Simulation summary

* orthorhombic Ga3NP2(010) (space group Imm2), t_film = 5.5 Å: evGW0@r2SCAN calculated direct band gap 2.318 eV
* monoclinic europium(II) iodide, Te at the I position (4-fold site), substituted fraction x = 1/16: DFT-r2SCAN ΔE_sub 1.07 eV
* tetragonal niobium rhodium arsenide (Nb4Rh5As5) (space group I-4), Se at the As position (8-fold site), substituted fraction x = 1/15: DFT-HSE06 (remark: doubtful: it includes the strain energy of another functional's geometry) ΔE_sub 0.81 eV
* Zn8S3Se3Te2 (space group P3m1): r2SCAN+D3(BJ) calculated largest spacing between adjacent energy levels near the Fermi level 0.853 eV, calculated E_LUMO − E_HOMO 0.853 eV
* tetragonal Ti3V3C5N (space group P4/mmm): DFT-r2SCAN (remark: doubtful: the cells may be in different spin or electronic states, so their differences needn't come from the stated change) average DOS within approximately ±0.4 eV of the Fermi level 0.448 states/eV per atom, spin polarisation of the electronic states near the Fermi level 13.78 %, maximum local spin moment 0.661 μB
* monoclinic Pb3Zn2S2Te3 (space group Cm), neutral Pb-on-Te antisite defect (site 3 of 3), 30 atoms/cell: DFT-HSE06 average outward displacement of the defect's nearest neighbors 0.052 angstrom, largest displacement of a host atom 0.663 angstrom
* NbWS2Te2, ultrathin sheet: DFT-HSE06 (remark: doubtful) electron work function 5.12 eV
* orthorhombic sodium aurate (space group Cmcm), Co at the Au position, substituted fraction x = 1/8: r2SCAN+rVV10 ΔE_sub -2.46 eV
* Hf2CrN3 (space group Immm), (001) surface, 9.2 Å film: DFT-PBEsol calculated electronic band gap 0.00 eV
* monoclinic Ga3Al2P2Sb3(010) (space group Cm), t_film = 4.1 Å: PET-OMat-S (machine-learned potential) surface energy per unit area 0.46 J/m2
* orthorhombic CdHg2SeTe2(010) (space group Cmc21), t_film = 3.9 Å: DFT-r2SCAN electron affinity (EA) 3.97 eV
* tetragonal Fe7Ir intermetallic (space group I4/mmm), (100) facet, t_film = 10.1 Å: DFT-r2SCAN average nearest-neighbor distance ⟨dNN⟩ 2.480 angstrom, distance between the top and bottom atomic planes of the slab 8.225 angstrom, shortest interatomic distance 2.439 angstrom
* orthorhombic NiCuSn2 intermetallic (space group Pmma), neutral Cu vacancy, 32 atoms/cell: HSE12 average DOS within approximately ±0.4 eV of the Fermi level 0.340 states/eV per atom
* CrB-type YGe (space group Cmcm): r2SCAN+rVV10 (remark: doubtful: it includes the strain energy of another functional's geometry) formation energy -1.02 eV atom⁻¹
* Pd2Ge (space group P31m), Li substituting for Pd (11-fold site), 1 in 18: optPBE-vdW (remark: doubtful: it includes the strain energy of another functional's geometry) ΔE_sub -0.44 eV
* tetragonal Pd2Au2Al intermetallic (space group I4/mmm), In at the Al position, substituted fraction x = 1/5: DFT (LDA) (remark: doubtful: it includes the strain energy of another functional's geometry) ΔE_sub 1.42 eV
* monoclinic Cs2Al2P2S(010) (space group C2/m), t_film = 5.9 Å: DFT (LDA) E_vac − E_VBM 3.77 eV
* monoclinic barium tin oxide (Ba2Sn3O8) (space group C2/m), (110) facet, t_film = 5.7 Å: DFT-HSE06 calculated direct band gap 3.715 eV
* trigonal LaMnSbO6(11-20) (space group P312), t_film = 10.2 Å: DFT-PBEsol net spin moment 0.33 μB/atom
* trigonal CuAl5 intermetallic (space group P-3m1), Ag at the Cu position, substituted fraction x = 1/4: DFT-r2SCAN average DOS within approximately ±0.4 eV of the Fermi level 0.374 states/eV per atom
* tetragonal PuSF (space group P4/nmm): DFT-HSE06 net spin moment 1.67 μB/atom
* tetragonal MgY4In3 intermetallic (space group I4/mmm): DFT-HSE06 average DOS within approximately ±0.2 eV of the Fermi level 0.442 states/eV per atom
* orthorhombic hafnium nickel germanide (Hf3NiGe2) (space group Pnma), (001) facet, t_film = 10.2 Å: HISS electron work function 4.33 eV
* beta-CaB2H8 (space group P42/m): DFT-r2SCAN calculated largest spacing between adjacent energy levels near the Fermi level 5.701 eV, calculated E_LUMO − E_HOMO 5.701 eV